orthorhombic BaTeS3 (space group Pnma, no. 62); AMSET without the carriers' screening of phonons (r²SCAN's bands fitted to HSE06's, with spin-orbit coupling); μ_h (AMSET, 900 K): 1 cm²/(V s); (S²σ)_max for hole doping (AMSET, T = 900 K): 3.8 μW/(cm K²); AMSET thermopower at 900 K for 10¹⁹ cm⁻³ hole doping: 560 μV/K; peak p-type ZT at 900 K with an assumed lattice thermal conductivity: 0.30; AMSET hole mobility along the second-best axis at 900 K: 1 cm²/(V s); inverse hole lifetime due to polar phonons in the impurity-free crystal at 900 K: 885.4 per ps
orthorhombic Cu2MgSiSe4 (space group Pmn21, no. 31); AMSET without the carriers' screening of phonons (r²SCAN's bands fitted to HSE06's, with spin-orbit coupling); μ_h (AMSET, 900 K): 8 cm²/(V s); (S²σ)_max for hole doping (AMSET, T = 900 K): 11.7 μW/(cm K²); AMSET thermopower at 900 K for 10¹⁹ cm⁻³ hole doping: 479 μV/K; peak p-type ZT at 900 K with an assumed lattice thermal conductivity: 0.66; AMSET hole mobility along the second-best axis at 900 K: 5 cm²/(V s); inverse hole lifetime due to polar phonons in the impurity-free crystal at 900 K: 179.5 per ps